{"compound": "ScCu4Ga3O8", "space_group": "P2/m", "system": "neutral O vacancy (site 2 of 4), 32-atom cell", "method": "B3PW91", "calculated widest gap near the Fermi level [eV]": 2.977, "calculated gap between filled and empty levels [eV]": 2.977}
{"compound": "alumina (Al₂O₃)", "space_group": "P6₃/mmc, No. 194", "system": "(101̄0) facet, 7.8 Å film", "method": "LDA", "electron affinity [eV]": 3.70, "observed": "Al2O3 (phase not stated): electron affinity 1.92 eV"}
{"compound": "SrCa4O5", "space_group": "C2/m", "system": "(010) surface, 6.8 Å film", "method": "HLE16", "ionization energy [eV]": 4.39}
{"compound": "Ca2PdAl3", "space_group": "R-3m", "system": "neutral Al vacancy, 24-atom cell", "method": "PBEsol", "density of states within about 0.4 eV of the Fermi level [states/eV per atom]": 0.493}
{"compound": "BaLa₃(110) slab", "space_group": "P4/mmm, No. 123", "system": "5.2 Å film", "method": "HISS", "remark": "doubtful: it includes the strain energy of another functional's geometry", "surface energy [J/m2]": 0.50}
{"compound": "TlCdSb", "system": "(010) film, about 10 Å thick", "method": "r2SCAN", "electron affinity [eV]": 3.73}
{"compound": "Al₆AsSb₅", "space_group": "C2, No. 5", "system": "Sn substituting for Sb (site 2 of 3), 1 in 20", "method": "LDA", "remark": "doubtful: it includes the strain energy of another functional's geometry", "substitution energy [eV]": 1.15}
{"compound": "Sc₄InSnC₂(112̄0) slab", "space_group": "P6̄m2, No. 187", "system": "6.6 Å film", "method": "r²SCAN+SOC", "remark": "doubtful: it includes the strain energy of another functional's geometry", "surface energy [J/m2]": 1.46}
{"compound": "Pd₃AgCuAu₃In₄", "space_group": "P3m1, No. 156", "method": "SevenNet-0 (machine-learned potential)", "elastic constant C11 [GPa]": 118.5, "elastic constant C12 [GPa]": 127.6, "elastic constant C13 [GPa]": 87.84, "elastic constant C33 [GPa]": 127.8, "elastic constant C44 [GPa]": 1.66, "highest zone-centre vibration of the computed cell [cm⁻¹]": 157.1}
{"compound": "Ta₄WSe₁₀", "system": "Sb substituting for Ta (site 4 of 4) in a sheet, 1 in 8", "method": "vdW-DF2", "density of states within about 0.4 eV of the Fermi level [states/eV per atom]": 0.450}
{"compound": "C14 YRu₂", "method": "PBEsol", "formation energy [eV/atom]": -0.28}
{"compound": "ZrOsAs", "space_group": "P31m, No. 157", "system": "P substituting for As (next to 6 Os and 3 Zr), 1 in 9", "method": "r2SCAN", "remark": "doubtful: the cell's symmetry or starting geometry may have kept it from a lower structure", "density of states within about 0.4 eV of the Fermi level [states/eV per atom]": 0.462}
{"compound": "Li₂BaCaP₂(112̄0) slab", "space_group": "P3̄m1, No. 164", "system": "4.4 Å film", "method": "HSE06", "surface energy [J/m2]": 0.69}
{"compound": "Nb₂W₂S₅Te₃", "space_group": "P3m1, No. 156", "system": "neutral Te on the S site (site 5 of 5), 36-atom cell, from the pure elements", "method": "r²SCAN+D3(BJ)-ATM", "formation energy [eV]": 1.04}
{"compound": "La₂Cu₃Ga₄Al", "space_group": "P4̄m2, No. 115", "system": "neutral Ga monovacancy (site 2 of 3), 30-atom cell", "method": "r2SCAN", "density of states within about 0.4 eV of the Fermi level [states/eV per atom]": 0.485}
{"compound": "Rh2O3", "space_group": "Pbcn", "system": "(010) surface, 5.2 Å film", "method": "PBEsol", "work function [eV]": 5.61}
{"compound": "Ba3CaF8", "space_group": "I4/mmm", "system": "neutral Ba vacancy (site 1 of 2), 24-atom cell, from the pure elements", "method": "SevenNet-0 (machine-learned potential)", "formation energy [eV]": 12.43}
{"compound": "lead zirconate (PbZrO₃)", "space_group": "Imma, No. 74", "system": "Ga substituting for Pb, 1 in 8", "method": "r2SCAN", "lattice constant a [Å]": 5.803, "lattice constant b [Å]": 8.240, "lattice constant c [Å]": 5.916, "mean distance from the doped site to its 5 nearest neighbours [Å]": 2.524, "change in volume per atom [%]": -0.062}
{"compound": "PdAgF₄", "system": "(100) film, about 11 Å thick ({110} on the underlying tetragonal axes), with Cl for the outermost F", "method": "PBEsol", "work function [eV]": 5.77}
{"compound": "InGaAl₂Sb₄", "space_group": "Amm2, No. 38", "system": "Ge substituting for Ga (site 2 of 2), 1 in 4", "method": "rev-vdW-DF2", "remark": "doubtful: it includes the strain energy of another functional's geometry", "substitution energy [eV]": 0.87}
{"compound": "A15 V₃Co", "system": "Ge substituting for vanadium, 1 in 24", "method": "r2SCAN", "substitution energy [eV]": -0.14}
{"compound": "Pb₄CdS₅(110) slab", "space_group": "I4, No. 79", "system": "6.5 Å film", "method": "HISS", "calculated band gap [eV]": 2.73}
{"compound": "La₂Rh₂Zn", "space_group": "C2/c, No. 15", "method": "r²SCAN+D3(BJ)", "formation energy [eV/atom]": -0.71}
{"compound": "molybdenum diphosphide (MoP₂)", "space_group": "Cmc2₁, No. 36", "system": "Ni substituting for Mo, 1 in 12", "method": "PBEsol", "density of states within about 0.4 eV of the Fermi level [states/eV per atom]": 0.228}
{"compound": "chalcopyrite copper gallium telluride", "method": "HSE06", "calculated widest gap near the Fermi level [eV]": 1.326, "calculated gap between filled and empty levels [eV]": 1.326, "observed": "band gap 1.24 eV (chalcopyrite, direct)"}
{"compound": "RbKAg₂Te₂", "space_group": "P3̄m1, No. 164", "system": "Mn substituting for Ag, 1 in 8", "method": "PBEsol+DMFT", "largest lasting moment of a d shell in the paramagnet [μB]": 3.941, "largest instantaneous moment of a d shell [μB]": 3.972}
{"compound": "CaIn₂SnTe₄", "space_group": "P2/m, No. 10", "system": "neutral Te self-interstitial, 32-atom cell, from the pure elements", "method": "HSE06", "remark": "doubtful: it includes the strain energy of another functional's geometry", "formation energy [eV]": 1.28}
{"compound": "SrPd₁₂", "space_group": "Immm, No. 71", "system": "Cd substituting for Pd (site 2 of 3), 1 in 24", "method": "optB88-vdW", "remark": "doubtful: it includes the strain energy of another functional's geometry", "substitution energy [eV]": -1.19}
{"compound": "TaZn8", "space_group": "I4/mmm", "method": "r2SCAN", "volume [Å³/atom]": 14.4}
{"compound": "FeB-type zirconium monogermanide(001) slab", "system": "10.7 Å film", "method": "r2SCAN", "work function [eV]": 3.76}
{"compound": "SiGe(010) slab", "space_group": "Fmmm, No. 69", "system": "14.3 Å film, hydrogen-capped", "method": "PBEsol", "ionization energy [eV]": 4.30}
{"compound": "TiPt6Sn", "space_group": "P4/mmm", "system": "neutral Pt-on-Sn antisite, 32-atom cell, from the pure elements", "method": "PET-OMat-S (machine-learned potential)", "formation energy [eV]": 1.26}